Formula & System & Functional & Remark & Result \\
\hline
the aqueous cleavage of the Si-O bond of Si(OSiH3)(OH)2-OH (a cluster model of SiO2) by H2PO4⁻ & 3 further explicit waters, etchant at 1 mol/L, an alternative to the lowest path found, associative path & ωB97M-V/SMD//B3LYP-D4 & this method missed its lab check & activation free energy at 25 °C (largest rise from the reactants or any earlier minimum) 47.7 kJ mol⁻¹ \\
solution-phase oxidation by HO2⁻ of the Si–Si linkage in Si(SiH3)(OH)2–SiH3 (a cluster mimicking silicon, with water as solvent) & no further explicit waters, etchant at 1 mol/L, an alternative to the lowest path found, multistep oxidation & LC-ωPBE-D3(BJ)/SMD//B3LYP-D4 & this method missed its lab check; with so few waters the barrier may be far off & activation free energy at 25 °C (largest rise from the reactants or any earlier minimum) 60.5 kJ mol⁻¹ \\
aqueous-phase oxidation of Ge(SiH3)F2-SiH3 (a cluster representing SiGe) at the Ge-Si bond by the HO2⁻ ion & 3 further explicit waters, etchant at 1 mol/L, a second alternative to the lowest path found, multistep oxidation & r2SCAN-D4/SMD//B3LYP-D4 & this method missed its lab check; rough, as a constrained structure stands in for a saddle; ωB97M-V's barriers for Ge and SiGe are far above those from measured etch rates & activation free energy at 25 °C (largest rise from the reactants or any earlier minimum) 62.1 kJ mol⁻¹ \\
aqueous-phase oxidation of Ge(OH)F2-SiH3 (a cluster representing SiGe) at the Ge-Si bond by the HO2⁻ ion & 3 further explicit waters, etchant at 1 mol/L, an alternative to the lowest path found, multistep oxidation & LC-ωPBE-D3(BJ)/SMD//B3LYP-D4 & this method missed its lab check; rough, as a constrained structure stands in for a saddle; ωB97M-V's barriers for Ge and SiGe are far above those from measured etch rates & activation free energy at 25 °C (largest rise from the reactants or any earlier minimum) 108.2 kJ mol⁻¹ \\
aqueous-phase scission of the silicon–oxygen bond in SiF3-OSi(OH)3 (a molecular model for SiO2) by the OH⁻ ion & 1 further explicit water, etchant at 1 mol/L, associative path & LC-ωPBE-D3(BJ)/SMD//B3LYP-D4 & this method missed its lab check; with so few waters the barrier may be far off & activation free energy at 25 °C (largest rise from the reactants or any earlier minimum) 86.8 kJ mol⁻¹; log10 of the pseudo-first-order Eyring rate constant per bond in s⁻¹ at 25 °C and 1 mol/L etchant -2.4 \\
aqueous reaction of the H2F3⁻ ion with Si(OH)3-OB(OH)2 (a model cluster for borosilicate glass) that breaks the Si–O bond & 3 further explicit waters, etchant at 1 mol/L, associative path & PBE0-D3(BJ)/SMD//B3LYP-D4 & this method missed its lab check & activation free energy at 25 °C (largest rise from the reactants or any earlier minimum) 39.6 kJ mol⁻¹; log10 of the pseudo-first-order Eyring rate constant per bond in s⁻¹ at 25 °C and 1 mol/L etchant 5.9 \\
Si(SiH3)3-Br + H2O (aqueous Si-Br cleavage assisted by H3PO4, cluster model of halogen-etched Si) & 3 further explicit waters, etchant at 1 mol/L, associative path & ωB97M-V/SMD//B3LYP-D4 & this method missed its lab check; another of the molecules may react from a side branch more easily; rough, as its top isn't a saddle & activation free energy at 25 °C (largest rise from the reactants or any earlier minimum) 33.4 kJ mol⁻¹; log10 of the pseudo-first-order Eyring rate constant per bond in s⁻¹ at 25 °C and 1 mol/L etchant 6.9; decimal logarithm of the second-order Eyring rate coefficient per bond in dm³ mol⁻¹ s⁻¹ at 25 °C and infinite dilution 6.9 \\
the aqueous cleavage of the Al-As bond of Al(OH)2(H2O)-AsH2 (a cluster model of AlAs) by HBr & 3 further explicit waters, etchant at 1 mol/L, its parts already together, direct path with no adduct & r2SCAN-D4/SMD//B3LYP-D4 & this method missed its lab check; the metal has fewer neighbors than in many solids, so may react far more easily than its film; the metal may hold too few waters; ωB97M-V's barriers on metals are below measured ones & activation free energy at 25 °C (largest rise from the reactants or any earlier minimum) 40.1 kJ mol⁻¹; common logarithm of the transition-state theory (TST) rate per bond per second with 1 molar pre-associated etchant at 25 °C 5.8 \\
aqueous oxidation of the SiF-Si back bond at a corner site of an H-capped Si10 cluster modelling silicon (111), by H2O2 with NH3 & 3 further explicit waters, etchant at 1 mol/L, its parts already together, multistep oxidation & ωB97M-V/C-PCM//B3LYP-D4 & this method missed its lab check & activation free energy at 25 °C (largest rise from the reactants or any earlier minimum) 49.7 kJ mol⁻¹; common logarithm of the transition-state theory (TST) rate per bond per second with 1 molar pre-associated etchant at 25 °C 4.1 \\
aqueous-phase scission of the zinc–sulfur bond in Zn(OH)(H2O)2-SH (a molecular model for ZnS) by the OH⁻ ion & 3 further explicit waters, etchant at 1 mol/L, hydrolysis & ωB97M-V/C-PCM//B3LYP-D4 & this method missed its lab check; the metal has fewer neighbors than in many solids, so may react far more easily than its film; the metal may hold too few waters; ωB97M-V's barriers on metals are below measured ones & activation free energy at 25 °C (largest rise from the reactants or any earlier minimum) 65.8 kJ mol⁻¹; log10 of the pseudo-first-order Eyring rate constant per bond in s⁻¹ at 25 °C and 1 mol/L etchant 1.3 \\
the aqueous cleavage of the Si-O bond of SiH3-OH by water & 3 further explicit waters, in pure water, associative path & ωB97M-V/C-PCM//B3LYP-D4 & this method missed its lab check & activation free energy at 25 °C (largest rise from the reactants or any earlier minimum) 101.2 kJ mol⁻¹; log₁₀(k_TST/s⁻¹) per bond (pure H₂O, 25 °C) -4.9 \\
attack by two HF(aq) on the SiN_x model cluster Si(NHSiH3)(NH2)2-NHSiH3 with rupture of the Si–N bond & 3 further explicit waters, etchant at 1 mol/L, its parts already together, associative path & ωB97M-V/SMD//B3LYP-D4 & this method missed its lab check; probably overstates the barrier, as another protonated group would leave first; ωB97M-V's Si-N barriers are far below those from measured etch rates & activation free energy at 25 °C (largest rise from the reactants or any earlier minimum) 45.0 kJ mol⁻¹; common logarithm of the transition-state theory (TST) rate per bond per second with 1 molar pre-associated etchant at 25 °C 4.9 \\